Simulation summary

RPBE predicts that GaSb-I has a mean atomic volume of 31.1 Å^3/atom.
r2SCAN gives SrZn2N2 (space group P2/m) (+0.8% uniaxial strain along [100]) a mean atomic volume of 14.9 Å^3/atom.
PET-MAD-S 1.6 (machine-learned potential) gives Ta₂Ru₂IrCo₃ (space group No. 12) (-1.5% biaxial strain in the (001) plane) a mean atomic volume of 13.1 Å^3/atom.
PBE gives Mo3CrN4 (space group P2/m) (+1% biaxial strain in the (001) plane) (remark: doubtful) a mean atomic volume of 9.8 Å^3/atom.
PBE predicts that PdNi9Al2 (space group P4/mmm) (-1% biaxial strain in the (001) plane) has a mean atomic volume of 11.5 Å^3/atom.
PET-MAD-S 1.6+D3(BJ) (machine-learned potential) predicts that ordered Ga₀.₅Al₀.₅P₀.₂₅As₀.₇₅ (space group No. 38) has a mean atomic volume of 21.9 Å^3/atom.
PBE predicts that ordered Sn₀.₃Ge₀.₃Si₀.₄ (space group No. 44) has a mean atomic volume of 25.7 Å^3/atom.
PET-OMat-S (machine-learned potential) gives FeCoB₂ (space group No. 11) (-1.2% biaxial strain in the (010) plane) a mean atomic volume of 7.8 Å^3/atom.